{"formula": "Sc2Co2Zn", "sg": "Immm", "case": "(100) surface, 9.8 Å film", "xc": "HSE06 hybrid DFT", "work function [eV]": 3.84}